## β-Si3N4(0001) with 6.0 F and 6.0 NH per nm², etch step (*N)SiF3 + HF(g) → *NH + SiF4(g) (HF breaking the last Si-N back bond; once the site has reacted with 2 HF), 1.50 nm² cell
HSE06-D3(BJ)//r²SCAN+rVV10 results
remark: one edge is a state of the slab's back
calculated thin-slab bandgap (before the etch step, surface states included): 4.99 eV
vacuum-referenced highest occupied eigenvalue of the slab prior to the step: -7.04 eV
slab conduction band minimum (CBM) including surface states, relative to vacuum, before reaction: -2.06 eV
calculated HOMO–LUMO gap of the thin slab after the step (including surface states, any gaseous product removed): 5.03 eV
slab HOMO energy vs. vacuum after reaction, with any gas-phase product removed: -6.73 eV
lowest unoccupied eigenvalue of the reacted slab, referenced to the vacuum level, with no gas-phase products present: -1.70 eV

## Si(100)-(2×1):Cl with one Cl per dimer atom, etch step (*Si)2(*SiCl)CCl → the surface without it + CCl2(g) (CCl2 leaving, with its neighbour's Cl; C in place of the reacting Si atom), A_cell = 1.18 nm²
HSE06-D3(BJ)//r²SCAN+rVV10 results
remark: its electronic state is in doubt; its k-points omit Γ, so the gap may be too wide; the saddle covers only part of the step
calculated energy gap Eg of the thin slab with its surface states at the transition state: 0.37 eV